DFT results

[PBEsol+DMFT] Ba2RuPbS6 [P4/mmm], at 3 GPa: highest long-lived on-site d-electron moment in the paramagnetic (PM) phase = 1.709 μ_B, largest unscreened (instantaneous) d-shell local moment = 2.163 μ_B
[PBEsol+DMFT] Ta3MoSi2 [Fmm2]: highest long-lived on-site d-electron moment in the paramagnetic (PM) phase = 0.160 μ_B, largest unscreened (instantaneous) d-shell local moment = 1.759 μ_B, quasiparticle mass enhancement = 1.042